Calculated properties

Within DFT (r2SCAN), Rh2PtGa2 (P-3m1) is found to have a plasma frequency of 6.20 eV, a rms Fermi velocity of 7.31 ×10⁵ m/s, a resistivity times mean free path of 9.66 ×10⁻¹⁶ Ω m², a lowest plasma frequency of 5.71 eV, a highest plasma frequency of 6.43 eV and a resistivity times mean free path along best axis of 8.99 ×10⁻¹⁶ Ω m².
Within DFT (r2SCAN), Dy₂Ni₂In (Cmmm, orthorhombic) is found to have a plasma frequency of 4.43 eV, a rms Fermi velocity of 5.40 ×10⁵ m/s, a resistivity times mean free path of 14.3 ×10⁻¹⁶ Ω m², a lowest plasma frequency of 2.75 eV, a highest plasma frequency of 5.29 eV and a resistivity times mean free path along best axis of 10.1 ×10⁻¹⁶ Ω m².
Within DFT (r2SCAN), Nb₂Ru₅GaSi₂ (P4/mbm, tetragonal) is found to have a plasma frequency of 2.99 eV, a rms Fermi velocity of 4.19 ×10⁵ m/s, a resistivity times mean free path of 24.3 ×10⁻¹⁶ Ω m², a lowest plasma frequency of 1.45 eV, a highest plasma frequency of 4.75 eV and a resistivity times mean free path along best axis of 10.3 ×10⁻¹⁶ Ω m².
Within DFT (r2SCAN), Ti2CoNiPt2Al2 (P-4m2) is found to have a plasma frequency of 2.77 eV, a rms Fermi velocity of 3.04 ×10⁵ m/s, a resistivity times mean free path of 20.6 ×10⁻¹⁶ Ω m², a lowest plasma frequency of 2.75 eV, a highest plasma frequency of 2.81 eV and a resistivity times mean free path along best axis of 19.3 ×10⁻¹⁶ Ω m².
Within DFT (r2SCAN), Sc₃ZrAl₈ (R3m, rhombohedral) is found to have a plasma frequency of 2.98 eV, a rms Fermi velocity of 4.00 ×10⁵ m/s, a resistivity times mean free path of 23.2 ×10⁻¹⁶ Ω m², a lowest plasma frequency of 2.43 eV, a highest plasma frequency of 3.23 eV and a resistivity times mean free path along best axis of 20.1 ×10⁻¹⁶ Ω m².
Ba₂PdSi₃ (Fmmm, orthorhombic) was studied in DFT (r2SCAN), where its plasma frequency equals 2.66 eV, its rms Fermi velocity equals 3.40 ×10⁵ m/s, its resistivity times mean free path equals 28.8 ×10⁻¹⁶ Ω m², its lowest plasma frequency equals 1.48 eV, its highest plasma frequency equals 3.18 eV and its resistivity times mean free path along best axis equals 20.2 ×10⁻¹⁶ Ω m².
Within DFT (r2SCAN), NbCo₆Ga₅ (Cmmm, orthorhombic) is found to have a plasma frequency of 3.46 eV, a rms Fermi velocity of 4.17 ×10⁵ m/s, a resistivity times mean free path of 17.8 ×10⁻¹⁶ Ω m², a lowest plasma frequency of 1.70 eV, a highest plasma frequency of 4.49 eV and a resistivity times mean free path along best axis of 10.9 ×10⁻¹⁶ Ω m².
Ta₇Fe₆B₈ (P6/m, hexagonal) was studied in DFT (r2SCAN), where its plasma frequency equals 1.51 eV, its rms Fermi velocity equals 2.06 ×10⁵ m/s, its resistivity times mean free path equals 49.6 ×10⁻¹⁶ Ω m², its lowest plasma frequency equals 1.22 eV, its highest plasma frequency equals 1.97 eV and its resistivity times mean free path along best axis equals 33.4 ×10⁻¹⁶ Ω m².
HfRhIrSn (I4̄m2, tetragonal) was studied in DFT (r2SCAN), where its plasma frequency equals 2.14 eV, its rms Fermi velocity equals 4.43 ×10⁵ m/s, its resistivity times mean free path equals 52.7 ×10⁻¹⁶ Ω m², its lowest plasma frequency equals 1.51 eV, its highest plasma frequency equals 3.02 eV and its resistivity times mean free path along best axis equals 31.9 ×10⁻¹⁶ Ω m².
La₃Ru₂Sn₂ (Immm, orthorhombic) was studied in DFT (r2SCAN), where its plasma frequency equals 2.21 eV, its rms Fermi velocity equals 2.72 ×10⁵ m/s, its resistivity times mean free path equals 29.9 ×10⁻¹⁶ Ω m², its lowest plasma frequency equals 1.77 eV, its highest plasma frequency equals 2.54 eV and its resistivity times mean free path along best axis equals 24.0 ×10⁻¹⁶ Ω m².
Ti3Ta4Nb4 (C2/m) was studied in DFT (r2SCAN), where its plasma frequency equals 4.59 eV, its rms Fermi velocity equals 3.08 ×10⁵ m/s, its resistivity times mean free path equals 7.92 ×10⁻¹⁶ Ω m², its lowest plasma frequency equals 4.04 eV, its highest plasma frequency equals 5.26 eV and its resistivity times mean free path along best axis equals 6.24 ×10⁻¹⁶ Ω m².
Within DFT (r2SCAN), Na₂Pt₃In (R3̄m, rhombohedral) is found to have a plasma frequency of 4.76 eV, a rms Fermi velocity of 6.62 ×10⁵ m/s, a resistivity times mean free path of 15.3 ×10⁻¹⁶ Ω m², a lowest plasma frequency of 4.59 eV, a highest plasma frequency of 5.08 eV and a resistivity times mean free path along best axis of 13.6 ×10⁻¹⁶ Ω m².
Within DFT (r2SCAN), In₂GaSn₂ (C2/m, monoclinic) is found to have a plasma frequency of 8.59 eV, a rms Fermi velocity of 12.3 ×10⁵ m/s, a resistivity times mean free path of 8.60 ×10⁻¹⁶ Ω m², a lowest plasma frequency of 7.89 eV, a highest plasma frequency of 9.62 eV and a resistivity times mean free path along best axis of 7.08 ×10⁻¹⁶ Ω m².
Hf₃Fe₈Ga (R3m, rhombohedral) was studied in DFT (r2SCAN), where its plasma frequency equals 2.66 eV, its rms Fermi velocity equals 2.81 ×10⁵ m/s, its resistivity times mean free path equals 22.7 ×10⁻¹⁶ Ω m², its lowest plasma frequency equals 2.65 eV, its highest plasma frequency equals 2.69 eV and its resistivity times mean free path along best axis equals 22.4 ×10⁻¹⁶ Ω m².
FePt6Sn (P4/mmm) was studied in DFT (r2SCAN), where its plasma frequency equals 2.99 eV, its rms Fermi velocity equals 3.30 ×10⁵ m/s, its resistivity times mean free path equals 19.7 ×10⁻¹⁶ Ω m², its lowest plasma frequency equals 2.88 eV, its highest plasma frequency equals 3.04 eV and its resistivity times mean free path along best axis equals 18.9 ×10⁻¹⁶ Ω m².
Within DFT (r2SCAN), MgFeRhPd (F4̄3m, cubic) is found to have a plasma frequency of 4.75 eV, a rms Fermi velocity of 4.35 ×10⁵ m/s, a resistivity times mean free path of 13.1 ×10⁻¹⁶ Ω m² and a spin polarisation of current of 53 %.
Y₄Pd₁₅In (P4/mmm, tetragonal) was studied in DFT (r2SCAN), where its plasma frequency equals 3.54 eV, its rms Fermi velocity equals 3.93 ×10⁵ m/s, its resistivity times mean free path equals 19.0 ×10⁻¹⁶ Ω m², its lowest plasma frequency equals 2.75 eV, its highest plasma frequency equals 3.88 eV and its resistivity times mean free path along best axis equals 16.5 ×10⁻¹⁶ Ω m².
MgPdSn₂ (Cmcm, orthorhombic) was studied in DFT (r2SCAN), where its plasma frequency equals 5.31 eV, its rms Fermi velocity equals 8.31 ×10⁵ m/s, its resistivity times mean free path equals 15.5 ×10⁻¹⁶ Ω m², its lowest plasma frequency equals 5.11 eV, its highest plasma frequency equals 5.63 eV and its resistivity times mean free path along best axis equals 13.4 ×10⁻¹⁶ Ω m².
rock-salt dysprosium monoselenide was studied in DFT (r2SCAN), where its plasma frequency equals 6.75 eV, its rms Fermi velocity equals 9.31 ×10⁵ m/s and its resistivity times mean free path equals 10.6 ×10⁻¹⁶ Ω m².
Mg₄PtZn₂ (R3̄m, rhombohedral) was studied in DFT (r2SCAN), where its plasma frequency equals 5.60 eV, its rms Fermi velocity equals 8.82 ×10⁵ m/s, its resistivity times mean free path equals 15.0 ×10⁻¹⁶ Ω m², its lowest plasma frequency equals 4.68 eV, its highest plasma frequency equals 6.01 eV and its resistivity times mean free path along best axis equals 13.5 ×10⁻¹⁶ Ω m².
Within DFT (r2SCAN), BaPtSi₃ (I4mm, tetragonal) is found to have a plasma frequency of 4.52 eV, a rms Fermi velocity of 6.82 ×10⁵ m/s, a resistivity times mean free path of 17.3 ×10⁻¹⁶ Ω m², a lowest plasma frequency of 3.73 eV, a highest plasma frequency of 4.87 eV and a resistivity times mean free path along best axis of 15.4 ×10⁻¹⁶ Ω m².
CaCuSn₂ (Cmcm, orthorhombic) was studied in DFT (r2SCAN), where its plasma frequency equals 4.71 eV, its rms Fermi velocity equals 8.05 ×10⁵ m/s, its resistivity times mean free path equals 18.8 ×10⁻¹⁶ Ω m², its lowest plasma frequency equals 4.27 eV, its highest plasma frequency equals 5.42 eV and its resistivity times mean free path along best axis equals 14.9 ×10⁻¹⁶ Ω m².
Y2GaSn2 (C2/m) was studied in DFT (r2SCAN), where its plasma frequency equals 2.31 eV, its rms Fermi velocity equals 3.99 ×10⁵ m/s, its resistivity times mean free path equals 40.2 ×10⁻¹⁶ Ω m², its lowest plasma frequency equals 1.76 eV, its highest plasma frequency equals 2.81 eV and its resistivity times mean free path along best axis equals 27.3 ×10⁻¹⁶ Ω m².
Within DFT (r2SCAN), Pt2AuZn8 (Immm) is found to have a plasma frequency of 6.46 eV, a rms Fermi velocity of 9.77 ×10⁵ m/s, a resistivity times mean free path of 12.1 ×10⁻¹⁶ Ω m², a lowest plasma frequency of 5.17 eV, a highest plasma frequency of 7.30 eV and a resistivity times mean free path along best axis of 10.3 ×10⁻¹⁶ Ω m².
Within DFT (r2SCAN), CaCu₂Si (P6₃/mmc, hexagonal) is found to have a plasma frequency of 5.46 eV, a rms Fermi velocity of 8.00 ×10⁵ m/s, a resistivity times mean free path of 14.1 ×10⁻¹⁶ Ω m², a lowest plasma frequency of 3.51 eV, a highest plasma frequency of 6.21 eV and a resistivity times mean free path along best axis of 11.5 ×10⁻¹⁶ Ω m².
Within DFT (r2SCAN), Sc₂Pt₂Zn (Immm, orthorhombic) is found to have a plasma frequency of 4.27 eV, a rms Fermi velocity of 4.33 ×10⁵ m/s, a resistivity times mean free path of 13.0 ×10⁻¹⁶ Ω m², a lowest plasma frequency of 2.64 eV, a highest plasma frequency of 5.96 eV and a resistivity times mean free path along best axis of 7.67 ×10⁻¹⁶ Ω m².
ordered Zr₃In₀.₅Al₀.₅ (Pm3̄, cubic) was studied in DFT (r2SCAN), where its plasma frequency equals 3.44 eV, its rms Fermi velocity equals 2.87 ×10⁵ m/s and its resistivity times mean free path equals 14.2 ×10⁻¹⁶ Ω m².
TiRhPtCu (F4̄3m, cubic) was studied in DFT (r2SCAN), where its plasma frequency equals 3.54 eV, its rms Fermi velocity equals 4.71 ×10⁵ m/s and its resistivity times mean free path equals 20.2 ×10⁻¹⁶ Ω m².
Within DFT (r2SCAN), Ni₃P (trinickel phosphide) (P4₂/n, tetragonal) is found to have a plasma frequency of 2.44 eV, a rms Fermi velocity of 2.04 ×10⁵ m/s, a resistivity times mean free path of 18.0 ×10⁻¹⁶ Ω m², a lowest plasma frequency of 1.96 eV, a highest plasma frequency of 3.18 eV and a resistivity times mean free path along best axis of 10.6 ×10⁻¹⁶ Ω m².
AuZn₁₂Ga₆ (R3̄, rhombohedral) was studied in DFT (r2SCAN), where its plasma frequency equals 4.49 eV, its rms Fermi velocity equals 6.61 ×10⁵ m/s, its resistivity times mean free path equals 17.7 ×10⁻¹⁶ Ω m², its lowest plasma frequency equals 4.27 eV, its highest plasma frequency equals 4.60 eV and its resistivity times mean free path along best axis equals 16.8 ×10⁻¹⁶ Ω m².
Within DFT (r2SCAN), InTa₂S₄ (Imm2, orthorhombic) is found to have a plasma frequency of 2.37 eV, a rms Fermi velocity of 3.91 ×10⁵ m/s, a resistivity times mean free path of 34.9 ×10⁻¹⁶ Ω m², a lowest plasma frequency of 0.34 eV, a highest plasma frequency of 3.02 eV and a resistivity times mean free path along best axis of 21.4 ×10⁻¹⁶ Ω m².
Within DFT (r2SCAN), La2Pd4In5 (Fmmm) is found to have a plasma frequency of 3.51 eV, a rms Fermi velocity of 5.50 ×10⁵ m/s, a resistivity times mean free path of 23.2 ×10⁻¹⁶ Ω m², a lowest plasma frequency of 2.63 eV, a highest plasma frequency of 3.97 eV and a resistivity times mean free path along best axis of 19.1 ×10⁻¹⁶ Ω m².